SnS, free-standing 2D crystal / GLLB-SC / computed band gap 2.38 eV
HfNb₅N₆ (space group Cmmm) / WC / computed band gap 0.00 eV
Zr₃TiO₈ (space group P4̄m2) / DFT (PBE) / computed band gap 2.35 eV
PtCu₂Al₃ (space group P4/mmm), +2.25% [001]/[100] shear strain / DFT (PBEsol) / computed band gap 0.00 eV
KTaO₂S (space group P4/mmm) / GW (G₀W₀@PBE) / computed band gap 1.57 eV
TaNb₂AsO₁₀ (space group Pm), using the TaNb₂VO₁₀ cell parameters / MS2 / computed band gap 1.83 eV
Pb₂SnTiO₆ (space group P4/mmm) / HSE06 hybrid DFT / computed band gap 3.04 eV
HfRe2 (space group P63/mmc) / LDA (VWN) / computed band gap 0.00 eV [experiment: band gap 0 eV (C14, a metal, no gap)]
Si2GeSn (space group P3m1), +2% biaxial strain in the (0001) plane, other dimensions held / DFT (PBE) / computed band gap 0.00 eV
SnSi₃ (space group P3) / HSE06@PBE / computed band gap 0.86 eV
InGaSSe (space group R3m), biaxial ε∥ = -1.6%, (0001) plane / HSE06@PBE / computed band gap 1.76 eV
rock-salt HfC (space group Fm-3m), +1% biaxial strain in the (001) plane / r2SCAN meta-GGA / computed band gap 0.00 eV